First-principles data

Crystal & System & Functional & Shortest non-bonded adsorbate C to surface Si distance [angstrom] & Largest change in C–H bond distance upon adsorption [angstrom] \\
\hline
CH4 adsorbate on Si(110) with a complete Si–H termination layer & adsorbed without dissociation, 0.80/nm² & r2SCAN+rVV10 & 3.92 & 0.001 \\